Simulation summary

Crystal; Space group; Method; Result
C20H20N2O8Zn; P-1; r2SCAN+rVV10 shifted to the HSE06 gap; "refractive index at long wavelengths 1.79; electronic permittivity 3.20; refractive index at 589 nm 1.84; birefringence at long wavelengths 0.272; birefringence at 589 nm 0.315; onset of direct absorption at 1 per μm 3.70 eV"
TaNSe; R-3m; r2SCAN+rVV10 shifted to the HSE06 gap; "refractive index at long wavelengths 3.54; electronic permittivity 12.6; refractive index at 589 nm 4.05; birefringence at long wavelengths 0.588; birefringence at 589 nm 0.702; onset of direct absorption at 1 per μm 1.27 eV"
Gd2Ti2O5S2; I4/mmm; r2SCAN shifted to the HSE06 gap; "refractive index at long wavelengths 2.41; electronic permittivity 5.80; refractive index at 589 nm 2.54; birefringence at long wavelengths 0.025; birefringence at 589 nm 0.036; onset of direct absorption at 1 per μm 2.80 eV"
Mg7Mn5O12 (magnesium manganese oxide); P3m1; r2SCAN+U shifted to the HSE06 gap; "refractive index at long wavelengths 1.86; electronic permittivity 3.47; refractive index at 589 nm 1.90; birefringence at long wavelengths 0.014; birefringence at 589 nm 0.017; Abbe number 38"
BiAlO4; Cmmm; r2SCAN shifted to the HSE06 gap; "refractive index at long wavelengths 2.21; electronic permittivity 4.88; refractive index at 589 nm 2.43; birefringence at long wavelengths 0.295; birefringence at 589 nm 0.411; onset of direct absorption at 1 per μm 2.18 eV"
Li4CrTi3S8 (lithium chromium titanium sulfide); Cm; r2SCAN shifted to the HSE06 gap; "refractive index at long wavelengths 2.98; electronic permittivity 8.88; refractive index at 589 nm 3.96; birefringence at long wavelengths 0.670; birefringence at 589 nm 1.826; onset of direct absorption at 1 per μm 1.66 eV"
SrAg2O2 (strontium silver oxide); I4_1/amd; r2SCAN shifted to the HSE06 gap; "refractive index at long wavelengths 2.26; electronic permittivity 5.11; refractive index at 589 nm 2.39; birefringence at long wavelengths 0.036; birefringence at 589 nm 0.076; onset of direct absorption at 1 per μm 3.23 eV"
Rb2Ga2Sb2Se; C2/m; r2SCAN+rVV10 shifted to the HSE06 gap; "refractive index at long wavelengths 3.03; electronic permittivity 9.20; refractive index at 589 nm 3.31; birefringence at long wavelengths 0.403; birefringence at 589 nm 0.423; onset of direct absorption at 1 per μm 0.87 eV"
InZr3F15 (indium zirconium fluoride); R-3c; r2SCAN shifted to the HSE06 gap; "refractive index at long wavelengths 1.57; electronic permittivity 2.48; refractive index at 589 nm 1.58; birefringence at long wavelengths 0.002; birefringence at 589 nm 0.002; Abbe number 76"
CrRuP (chromium ruthenium phosphide); Pnma; r2SCAN shifted to the HSE06 gap; "refractive index at long wavelengths 5.39; electronic permittivity 29.0; refractive index at 589 nm 4.84; birefringence at long wavelengths 0.669; birefringence at 589 nm 0.569; onset of direct absorption at 1 per μm 0.51 eV"
LaAl4Am3O12 (lanthanum aluminum americium oxide); C2; r2SCAN shifted to the HSE06 gap; "refractive index at long wavelengths 2.10; electronic permittivity 4.41; refractive index at 589 nm 2.20; birefringence at long wavelengths 0.104; birefringence at 589 nm 0.174; Abbe number 9.6"
Sc7BCl12; R3; r2SCAN shifted to the HSE06 gap; "refractive index at long wavelengths 2.99; electronic permittivity 8.95; refractive index at 589 nm 2.52; birefringence at long wavelengths 0.414; birefringence at 589 nm 1.039; onset of direct absorption at 1 per μm 0.98 eV"
CsKEu2I6 (cesium potassium europium iodide); Amm2; r2SCAN+rVV10 shifted to the HSE06 gap; "refractive index at long wavelengths 1.77; electronic permittivity 3.14; refractive index at 589 nm 1.82; birefringence at long wavelengths 0.011; birefringence at 589 nm 0.014; Abbe number 23"
Mg14MnVO16 (magnesium manganese vanadium oxide); Pmmm; r2SCAN+U shifted to the HSE06 gap; "refractive index at long wavelengths 1.76; electronic permittivity 3.10; refractive index at 589 nm 1.78; birefringence at long wavelengths 0.022; birefringence at 589 nm 0.028; Abbe number 46"
ytterbium(II) borohydride (Yb(BH4)2); Fddd; r2SCAN shifted to the HSE06 gap; "refractive index at long wavelengths 1.78; electronic permittivity 3.17; refractive index at 589 nm 1.85; birefringence at long wavelengths 0.054; birefringence at 589 nm 0.073; Abbe number 10"
Li2TcO4 (lithium technetium oxide); I-42d; r2SCAN shifted to the HSE06 gap; "refractive index at long wavelengths 2.02; electronic permittivity 4.07; refractive index at 589 nm 1.75; birefringence at long wavelengths 0.079; birefringence at 589 nm 0.100; onset of direct absorption at 1 per μm 1.60 eV"
Ce4Mn4O11 (cerium manganese oxide); Pm; r2SCAN+U shifted to the HSE06 gap; "refractive index at long wavelengths 2.34; electronic permittivity 5.49; refractive index at 589 nm 2.68; birefringence at long wavelengths 0.309; birefringence at 589 nm 0.622; onset of direct absorption at 1 per μm 2.11 eV"
C2H8Li2N10O3; P-1; r2SCAN+rVV10 shifted to the HSE06 gap; "refractive index at long wavelengths 1.66; electronic permittivity 2.74; refractive index at 589 nm 1.68; birefringence at long wavelengths 0.190; birefringence at 589 nm 0.202; Abbe number 40"
Sr4FeSbO8; Cmmm; r2SCAN+U shifted to the HSE06 gap; "refractive index at long wavelengths 1.91; electronic permittivity 3.66; refractive index at 589 nm 1.96; birefringence at long wavelengths 0.042; birefringence at 589 nm 0.049; Abbe number 30"
C9H14N2O7; P2_1; r2SCAN+rVV10 shifted to the HSE06 gap; "refractive index at long wavelengths 1.65; electronic permittivity 2.71; refractive index at 589 nm 1.67; birefringence at long wavelengths 0.242; birefringence at 589 nm 0.269; Abbe number 37"
K4LaTb3Se8 (potassium lanthanum terbium selenide); R-3m; r2SCAN+rVV10 shifted to the HSE06 gap; "refractive index at long wavelengths 2.28; electronic permittivity 5.20; refractive index at 589 nm 2.43; birefringence at long wavelengths 0.130; birefringence at 589 nm 0.179; onset of direct absorption at 1 per μm 3.30 eV"
Ba2NdCu2NbO8; P4/mmm; r2SCAN shifted to the HSE06 gap; "refractive index at long wavelengths 2.31; electronic permittivity 5.35; refractive index at 589 nm 2.52; birefringence at long wavelengths 0.290; birefringence at 589 nm 0.472; onset of direct absorption at 1 per μm 2.80 eV"
Cs2TlPaS4 (cesium thallium protactinium sulfide); P2/m; r2SCAN+rVV10 shifted to the HSE06 gap; "refractive index at long wavelengths 2.29; electronic permittivity 5.25; refractive index at 589 nm 2.46; birefringence at long wavelengths 0.240; birefringence at 589 nm 0.337; onset of direct absorption at 1 per μm 2.65 eV"
CdCo(AsO4)(OH); Pnma; r2SCAN+U shifted to the HSE06 gap; "refractive index at long wavelengths 1.87; electronic permittivity 3.50; refractive index at 589 nm 1.91; birefringence at long wavelengths 0.040; birefringence at 589 nm 0.044; onset of direct absorption at 1 per μm 4.07 eV"